Calculated properties

Task: estimate the DFT (LDA) result for Ir2Ca3Sr2 (P-1).
Answer: DOS within ~0.4 eV of E_F 0.476 states/eV per atom

Task: estimate the vdW-DF2 result for Zn2CuPdBa4 (P-6m2).
Answer: DOS within ~0.4 eV of E_F 0.910 states/eV per atom

Q: What does DFT-PBEsol give for Ni substituting for Pd in Sr2PdAuIn4 (Amm2) (1 in 4)?
A: The DOS within ~0.4 eV of E_F is 0.421 states/eV per atom.

Q: What does rMS-RPBEl give for a neutral native C interstitial in Ti2CGe (R-3m) (supercell size: 28 atoms)?
A: The DOS within ~0.4 eV of E_F is 0.497 states/eV per atom.